First-principles data

r2SCAN+rVV10 gives CsLiHg<sub>2</sub>Cl<sub>6</sub> (space group R-3, No. 148) a hull distance of 49 meV/atom, a crystal binding energy relative to isolated atoms of 2.56 eV/atom, a density of 4.02 g/cm³ and a formation energy per atom including spin-orbit coupling of -1.377 eV/atom.